Computed values

1. hydroxylated wurtzite ZnO(0001) surface with 5.6 OH per nm² in bridge sites, Si atom (bonded to 4 F, and to O of the surface) of intact adsorbed SiF4, θ = 0.92 nm⁻²: r²SCAN ΔSCF on r²SCAN+rVV10 geometries (remark: not checked against measurements; the slab has an unscreened polarization field; a bond of the surface opens) Si 2p3/2 binding energy shift relative to Si bonded to 4 F in gas-phase SiF4 -4.61 eV, Si 2p3/2 binding-energy shift excluding final-state relaxation, relative to Si coordinated to 4 F in gaseous SiF4 -2.56 eV, screening term in ΔE_B(Si 2p3/2) relative to Si bound to 4 F in SiF4(g) -2.05 eV